First-principles data

| Crystal | Case | Method | Remark | Result |
|---|---|---|---|---|
| amorphous InGaZnO4 | H atom (neighbours Ga at 1.55 Å (which has 2 O); nearest O at 1.77 and 2.83 Å) at an O vacancy holding one H (charge 0; as H on metal; the missing O was bonded to 1 In, 1 Ga and 1 Zn; nearest metals Ga at 1.6 Å, In at 1.8 Å, Ga at 2.6 Å, Ga at 3.5 Å and Ga at 3.6 Å) | DFT-r2SCAN | not checked against measurements; a learned potential made the glass; the structure isn't a minimum in HSE06; this form is never the stable one in HSE06 | isotropic ¹H HFCC 278 MHz; ¹H HFCC (smallest-magnitude principal component) 274 MHz; principal value of A(¹H) with the second-largest magnitude 275 MHz; principal hyperfine parameter Aii of ¹H (largest in magnitude) 284 MHz |
| a-In–Ga–Zn–O with cation ratio In:Ga:Zn = 1:3:6 | H atom (neighbours Zn at 1.70 Å (which has 4 O), In at 2.30 Å (4 O); nearest O at 2.31 and 2.46 Å) at interstitial H (charge 0; as H on metal; nearest metals Zn at 1.7 Å, In at 2.3 Å, Zn at 2.5 Å, Ga at 2.6 Å and Ga at 3.2 Å) | HSE06 on r2SCAN geometries | a learned potential made the glass; the structure isn't a minimum in HSE06; this form is never the stable one in HSE06 | isotropic ¹H HFCC 898 MHz; ¹H HFCC (smallest-magnitude principal component) 896 MHz; principal value of A(¹H) with the second-largest magnitude 897 MHz; principal hyperfine parameter Aii of ¹H (largest in magnitude) 899 MHz |
| amorphous Ga-Zn oxide (Ga:Zn = 5:1) | H atom (no metal; nearest O at 2.31 and 2.46 Å) with the most spin in its sphere at an O vacancy holding two H (charge +1; as unbonded H and H on metal; the missing O was bonded to 3 Ga; nearest metals Ga at 1.7 Å, Ga at 2.1 Å, Ga at 2.5 Å, Ga at 3.0 Å and Ga at 3.4 Å) | DFT-r2SCAN | a learned potential made the glass; this form is never the stable one in HSE06 | isotropic ¹H HFCC 1272 MHz; ¹H HFCC (smallest-magnitude principal component) 1267 MHz; principal value of A(¹H) with the second-largest magnitude 1273 MHz; principal hyperfine parameter Aii of ¹H (largest in magnitude) 1276 MHz |
| a-GaZnO (Ga:Zn = 1:1) | H atom (neighbours Zn at 1.69 Å (which has 3 O), Zn at 1.69 Å (3 O); nearest O at 2.68 and 2.79 Å) at an O vacancy holding one H (charge 0; as H on metal; the missing O was bonded to 2 Ga and 2 Zn; nearest metals Zn at 1.9 Å, Zn at 2.0 Å, Ga at 2.4 Å, Ga at 2.4 Å and Zn at 3.1 Å) | DFT-r2SCAN | not checked against measurements; a learned potential made the glass; this form is never the stable one in HSE06 | isotropic ¹H HFCC 10.9 MHz; ¹H HFCC (smallest-magnitude principal component) 9.7 MHz; principal value of A(¹H) with the second-largest magnitude 10.2 MHz; principal hyperfine parameter Aii of ¹H (largest in magnitude) 12.8 MHz |
| Ga2O3 (amorphous) | H atom (neighbours Ga at 1.55 Å (which has 4 O); nearest O at 2.52 and 2.56 Å) at an O vacancy holding one H (charge 0; as H on metal; the missing O was bonded to 3 Ga; nearest metals Ga at 1.2 Å, Ga at 1.8 Å, Ga at 2.5 Å, Ga at 3.1 Å and Ga at 3.2 Å) | LAK on r2SCAN geometries | not checked against measurements; a learned potential made the glass; this form is never the stable one in HSE06 | isotropic ¹H HFCC 16.3 MHz; ¹H HFCC (smallest-magnitude principal component) 14.1 MHz; principal value of A(¹H) with the second-largest magnitude 15.3 MHz; principal hyperfine parameter Aii of ¹H (largest in magnitude) 19.7 MHz |
| a-In–Ga–Zn–O with cation ratio In:Ga:Zn = 1:4:1 | H atom (neighbours Zn at 1.74 Å (which has 4 O), Zn at 1.76 Å (4 O); nearest O at 2.28 and 2.42 Å) with the most spin in its sphere at interstitial H (charge 0; as H on metal; nearest metals Zn at 1.7 Å, Zn at 1.8 Å, Ga at 2.9 Å, Ga at 3.0 Å and In at 3.1 Å) | LAK on r2SCAN geometries | a learned potential made the glass; the structure isn't a minimum in HSE06; this form is never the stable one in HSE06 | isotropic ¹H HFCC 757 MHz; ¹H HFCC (smallest-magnitude principal component) 755 MHz; principal value of A(¹H) with the second-largest magnitude 757 MHz; principal hyperfine parameter Aii of ¹H (largest in magnitude) 758 MHz |
| a-InGaO (In:Ga = 1:5) | H atom (neighbours Ga at 2.18 Å (which has 4 O); nearest O at 2.31 and 2.44 Å) with the most spin in its sphere at interstitial H (charge 0; as H on metal; nearest metals Ga at 2.2 Å, In at 2.8 Å, Ga at 2.8 Å, Ga at 3.0 Å and Ga at 3.1 Å) | LAK on r2SCAN geometries | a learned potential made the glass; the structure isn't a minimum in HSE06; this form is never the stable one in HSE06 | isotropic ¹H HFCC 1292 MHz; ¹H HFCC (smallest-magnitude principal component) 1288 MHz; principal value of A(¹H) with the second-largest magnitude 1289 MHz; principal hyperfine parameter Aii of ¹H (largest in magnitude) 1299 MHz |
| amorphous In-Ga-Zn oxide (In:Ga:Zn = 3:1:1) | H that isn't a hydroxyl's at an O vacancy holding one H (charge 0; with one electron trapped on metals) | HSE06 on r2SCAN geometries | not checked against measurements; a learned potential made the glass; such forms are almost never the stable ones; most sites may ionize in a larger cell | mean value of the isotropic ¹H hyperfine parameter over 5 sites 70 MHz; lowest ¹H A_iso among 5 sites 23 MHz; highest isotropic hyperfine constant a_iso of ¹H across 5 sites 111 MHz; 1σ spread in A_iso(¹H) across 5 sites 37 MHz |
| a-GaZnO (Ga:Zn = 1:5) | H that isn't a hydroxyl's at interstitial H (charge 0; with a neutral H atom or a hole on O) | LAK on r2SCAN geometries | a learned potential made the glass; such forms are almost never the stable ones; some sites aren't minima in HSE06; some sites ionize in HSE06 | mean value of the isotropic ¹H hyperfine parameter over 9 sites 487 MHz; lowest ¹H A_iso among 9 sites 274 MHz; highest isotropic hyperfine constant a_iso of ¹H across 9 sites 652 MHz; 1σ spread in A_iso(¹H) across 9 sites 142 MHz |
| a-In–Ga–Zn–O with cation ratio In:Ga:Zn = 1:3:2 | H atom (neighbours Zn at 1.62 Å (which has 3 O), In at 2.17 Å (4 O); nearest O at 2.25 and 2.39 Å) at interstitial H (charge 0; as H on metal; nearest metals Zn at 1.6 Å, In at 2.2 Å, Ga at 2.5 Å, Ga at 3.1 Å and Ga at 3.2 Å) | LAK on r2SCAN geometries | a learned potential made the glass; the structure isn't a minimum in HSE06; this form is never the stable one in HSE06 | isotropic ¹H HFCC 232 MHz; ¹H HFCC (smallest-magnitude principal component) 231 MHz; principal value of A(¹H) with the second-largest magnitude 232 MHz; principal hyperfine parameter Aii of ¹H (largest in magnitude) 233 MHz |